Calculations on Ca$_{3}$Sc (Pbcm, orthorhombic) with r2SCAN yield an E$_{form}$ of 0.02 eV atom⁻¹.
With HSEsol, we obtain for Li$_{3}$VO$_{4}$ (trilithium vanadate) (Pmn2$_{1}$, orthorhombic) an E$_{form}$ of -2.48 eV atom⁻¹.
With r2SCAN, we obtain for InPaO4 (Pbcn) an E$_{form}$ of -2.97 eV atom⁻¹.
With r2SCAN, we obtain for Nb$_{2}$SiO$_{5}$ (P$\bar{1}$, triclinic) an E$_{form}$ of -2.73 eV atom⁻¹.